Calculated properties

Q: What does r2SCAN molecular dynamics give for the recoil ejection of F from the surface of rearranged form of fluorinated wurtzite ZnO(10-10), with F (kick 25° from the outward normal at a random open azimuth to the F atom, which has 2 F-Zn bonds to the surface and is outermost, 1.34 nm² cell at 0 K) (remark: not checked against measurements)?
A: The estimated residual outward kinetic energy of F after escape, for a recoil energy of 6.659 eV is 0.11 eV, the estimated residual outward kinetic energy of F after escape, for a recoil energy of 7.242 eV is 0.59 eV and the estimated residual outward kinetic energy of F after escape, for a recoil energy of 8.918 eV is 1.93 eV.

Q: What does r2SCAN molecular dynamics give for the recoil ejection of F from the surface of a-InGaZnO₄, initially bare, after adding HF at 3.4 nm⁻² (F coordinated to 1 In of the surface, topmost atom 0.90 Å higher, F kicked straight out along the normal, lateral cell area 1.16 nm², 0 K) (remark: not checked against measurements; the fragment may still share charge with the slab where its flight was stopped; a learned potential made the glass)?
A: The estimated residual outward kinetic energy of F after escape, for a recoil energy of 6.529 eV is 0.34 eV.